First-principles data

Q: What does DFT-r2SCAN give for an O atom (bonded to 3 In and 1 Zn; 2.71 Å from the defect) at an O vacancy (charge 0; the missing O was bonded to 2 In and 2 Zn; nearest metals In at 1.8 Å, In at 2.2 Å, Zn at 2.5 Å and Zn at 2.6 Å) in amorphous InGaZnO₄ with a low mass density of 5.24 g cm⁻³ (remark: such values missed their lab check; a learned potential made the glass)?
A: The ¹⁷O NMR quadrupolar coupling parameter C_Q is -1.73 MHz and the electric field gradient asymmetry parameter is 0.15.